Calculated properties

According to r2SCAN meta-GGA, In3Ta3O6(BO3)2 in P-62m (remark: has imaginary modes; without LO-TO splitting) has a top optical phonon of 1274 cm-1.
At the r2SCAN+rVV10 level, CaC2S2O6F6 in R-3 (remark: without LO-TO splitting) shows a top optical phonon of 1239 cm-1.
At the r2SCAN+U level, MgMnO2 (magnesium manganese oxide) in R-3m (remark: without LO-TO splitting) shows a top optical phonon of 545 cm-1.
At the r2SCAN+U level, FeZrF6 (iron zirconium fluoride) in Immm (remark: has imaginary modes; without LO-TO splitting) shows a top optical phonon of 651 cm-1.
According to r2SCAN meta-GGA, CaGeF in R-3m (remark: without LO-TO splitting) has a top optical phonon of 313 cm-1.
At the r2SCAN meta-GGA level, PdGaCrO6 (palladium gallium chromium oxide) in P4_2nm (remark: without LO-TO splitting) shows a top optical phonon of 748 cm-1.
At the r2SCAN meta-GGA level, Gd2GeO5 in P2_1/c (remark: without LO-TO splitting) shows a top optical phonon of 844 cm-1.
At the r2SCAN meta-GGA level, KSr(CO3)F in P-6m2 (remark: without LO-TO splitting) shows a top optical phonon of 1441 cm-1.
According to r2SCAN meta-GGA, pyrochlore Cd2Ta2O7 (remark: without LO-TO splitting) has a top optical phonon of 921 cm-1.
According to r2SCAN meta-GGA, BaBr2·2H2O in C2/c (remark: without LO-TO splitting) has a top optical phonon of 3560 cm-1.
According to r2SCAN meta-GGA, SrGeN2 in I-42d (remark: without LO-TO splitting) has a top optical phonon of 784 cm-1.
At the r2SCAN meta-GGA level, Sr2Ca(PO4)2 in R-3m (remark: has imaginary modes; without LO-TO splitting) shows a top optical phonon of 1108 cm-1.